r²SCAN run on Ni4Ca2Ge3P [P4mm, no. 99] finished: real permittivity ε′ at 633 nm = 0.11, ε2 at 633 nm = 7.7
r²SCAN run on RuSmAsO [P4/nmm, no. 129] finished: real permittivity ε′ at 633 nm = 16, ε2 at 633 nm = 14
r2SCAN+U run on RhNiO2 [R-3m, no. 166] finished: real permittivity ε′ at 633 nm = -7.4, ε2 at 633 nm = 7.1
r²SCAN run on PtLaSr [P4/mmm, no. 123] finished: real permittivity ε′ at 633 nm = -7.2, ε2 at 633 nm = 15
r²SCAN run on Ta2NbRh [P42/mmc] finished: real permittivity ε′ at 633 nm = -2.2, ε2 at 633 nm = 40
r2SCAN+rVV10 run on Bi3Y8AsTe4 [R-3m, no. 166] finished: real permittivity ε′ at 633 nm = 7.4, ε2 at 633 nm = 5.3
r²SCAN run on Zn4RuY2 [P4/nmm, no. 129] finished: real permittivity ε′ at 633 nm = 2.4, ε2 at 633 nm = 31
r²SCAN run on Mn3VTa2 [P4/mmm, no. 123] finished: real permittivity ε′ at 633 nm = 12, ε2 at 633 nm = 45
r²SCAN run on PtSrGe [I41md, no. 109] finished: real permittivity ε′ at 633 nm = -4.0, ε2 at 633 nm = 10
r²SCAN run on Rh4Ca3P4 [Immm, no. 71] finished: real permittivity ε′ at 633 nm = -2.1, ε2 at 633 nm = 16
r²SCAN run on NiFe3Zr2 [P63/mmc, no. 194] finished: real permittivity ε′ at 633 nm = -3.3, ε2 at 633 nm = 29
r²SCAN run on AlIr5 [Cmmm, no. 65] finished: real permittivity ε′ at 633 nm = -8.8, ε2 at 633 nm = 41
r²SCAN run on Ca3Pd2Ag [P4/mmm] finished: real permittivity ε′ at 633 nm = -12, ε2 at 633 nm = 6.6
r²SCAN run on Nb4C3 [R3m, no. 160] finished: real permittivity ε′ at 633 nm = 0.48, ε2 at 633 nm = 24
r²SCAN run on Au7Cu5Mg [Imm2, no. 44] finished: real permittivity ε′ at 633 nm = -13, ε2 at 633 nm = 9.1
r²SCAN run on Pd2Mg9Ca3 [Immm, no. 71] finished: real permittivity ε′ at 633 nm = -14, ε2 at 633 nm = 6.7